PET-OMat-S (machine-learned potential) gives V₆WMn in Cmmm a compression modulus of 198 GPa.
MACE-MPA-0 (machine-learned potential) predicts that Ti4CuAl5 in P4/mmm has a Hill shear modulus of 66.75 GPa, a Young's modulus E in the Hill approximation of 170.5 GPa, a C11 of 221.3 GPa, a C12 of 52.56 GPa, a C13 of 106.9 GPa and a C33 of 171.5 GPa.
GGA-PBEsol predicts that Pb₃Te₂Br₂ in C2/m (-1.5% biaxial strain in the (001) plane) has a median optical transition energy of 2.850 eV, an E_strain of 2.904 meV per atom and a ⟨σ_∥⟩ (tension positive) of -0.816 GPa.
r²SCAN gives Rb₄IrS₄ in C2/m (remark: not the ground state) a magnetic moment of 0.33 μ_B/atom.